Formula, Symmetry, Functional, Remark, Formation energy [eV per atom]
HfAlSe, P4/nmm, SCAN, -, -0.81
Hf2SnTiO8, Cmm2, WC, doubtful: it includes the strain energy of another functional's geometry, -3.01